Computed values

When the reaction N-H* + MgCp2 → N-Mg(C5H5)* + CpH (first ligand exchange) on α-cristobalite SiO$_{2}$(101) functionalized with 4.9 NH$_{2}$ groups per square nanometer (in-plane supercell area of 1.63 nm²) is calculated with HSE06-D3(BJ)//r2SCAN+rVV10 with a ωB97M-V cluster correction (remark: not checked against measurements; a ligand has slipped in that state; the surface is metastable, as it has a lower form), the ΔE$_{ads}$ of the pre-reaction complex (negative when bound) is -1.04 eV.
We ran r2SCAN+rVV10 on the reaction GeCl4(g) + H* → GeCl3* + HCl(g) (exchange with a surface group; the two bonds swap partners) at a surface Ge atom on H-passivated Ge(110) (A = 1.36 nm² per surface cell) (remark: not checked against measurements) and found that its adsorption energy of the reactant before it reacts (negative values mean binding) is -0.31 eV, its reaction energy from separated reactants to separated products is -0.17 eV, its pre-desorption reaction energy, from separated reactants to adsorbed products is -0.43 eV and its energy of desorption of the gaseous product is 0.26 eV.
When the reaction N-H* + BF3 → N-BF2* + HF (first ligand exchange) on β-Si3N4(0001) with 6.0 NH2 and 6.0 NH per nm² (1.50 nm² cell) is calculated with rev-vdW-DF2//r2SCAN+rVV10 (remark: not checked against measurements), the ΔE$_{ads}$ of the pre-reaction complex (negative when bound) is -1.36 eV, the reaction energy from separated reactants to separated products is 0.00 eV, the pre-desorption reaction energy E$_{rxn}$ (vs. separated reactants) is -0.26 eV and the volatile by-product desorption energy is 0.26 eV.
We ran r2SCAN+rVV10 on the reaction O-H* + TiI4 → O-TiI3* + HI (first ligand exchange) on hydroxylated m-HfO$_{2}$($\bar{1}$11) surface with 2.3 nm⁻² terminal and 2.3 nm⁻² bridging OH (in-plane supercell area of 1.31 nm²) (remark: not checked against measurements) and found that its ΔE$_{ads}$ of the pre-reaction complex (negative when bound) is -1.81 eV, its reaction energy from separated reactants to separated products is -1.53 eV, its energy of the separated products relative to the separated reactants for the best site identified is -1.59 eV, its pre-desorption reaction energy E$_{rxn}$ (vs. separated reactants) is -2.28 eV and its volatile by-product desorption energy is 0.76 eV.
We ran rev-vdW-DF2//r2SCAN+rVV10 on the etch step (*Si)3Si(OH) + HCl(g) → (*Si)3SiCl + H2O(g) (HCl replacing OH) on OH-Si(111) (every atop Si site bearing one OH) (simulation cell of 1.15 nm²) (remark: not checked against measurements; a proton is already shared or passed in the adsorbed state) and found that its ΔE$_{ads}$ prior to reaction (< 0 when bound) is -0.57 eV.
We ran RPBE//r2SCAN+rVV10 on the ligand transfer F* + Al(C2H5)3 → C2H5* + AlF(C2H5)2, which hands C2H5 to a top Al atom (originally bonded to 2 O and 2 F) on F-terminated α-Al$_{2}$O$_{3}$(0001) (10.2 F/nm²) (surface area of 1.37 nm² per cell) (remark: not checked against measurements; the starting site has a lower form) and found that its ΔE$_{ads}$ before reaction (negative if bound) is 0.30 eV, its reaction energy from the separated reactants to the separated products is -0.34 eV, its energy of the adsorbed product state with respect to the separated reactants is -0.08 eV and its ΔE$_{des}$ of the gaseous product is -0.26 eV.
We ran r2SCAN+rVV10 on the etch step (*C)3Si• + HF(g) → (*C)3SiF + H(g) (the dangling bond taking F from HF) on SiC (4H polytype, (0001) surface, each top Si singly H-terminated) (simulation cell of 0.98 nm²) (remark: not checked against measurements; on the hexagonally stacked one of this polytype's two terraces) and found that its ΔE$_{ads}$ prior to reaction (< 0 when bound) is -0.21 eV, its reaction energy from separated reactants to separated products is -0.68 eV and its energy change on forming the adsorbed products from the separated reactants is -0.57 eV.
We ran r2SCAN+rVV10 on the reaction O-H* + ZrCp(NMe2)3 → O-Zr(C5H5)(NMe2)2* + HNMe2 (first ligand exchange) on hydroxylated anatase TiO$_{2}$(001) (4.7 terminal OH nm⁻²) (A = 1.28 nm² per surface cell) (remark: not checked against measurements; a more strongly bound state lies off this path; an electron probably moves on adsorption; charge probably enters the slab's conduction band, so it's sensitive to the k-mesh and method; the surface has already gained unpaired spins) and found that its adsorption energy of the reactant before it reacts (negative values mean binding) is -0.77 eV.